DFT results

1. N at the Σ5 symmetric tilt grain boundary with [001] tilt axis and (210) GB plane in bcc W, solute in its most stable interstitial site, area per solute 0.90 nm²: r2SCAN (remark: this method missed its lab check) solute trapping energy relative to an interstitial site in bulk W, negative if trapped -2.95 eV
2. B at the W(001)/TiN(001) coincidence interface, one impurity atom per 0.80 nm², near-coincidence match of 8:9 surface cells, in-plane rotation 45°, misfit accommodated by straining TiN -0.2% and -0.2%: r2SCAN (remark: not checked against measurements; an idealized interface, with no sites tried inside the TiN) solute trapping energy at the most stable trap site relative to an interstitial site in bulk W, negative if trapped -4.18 eV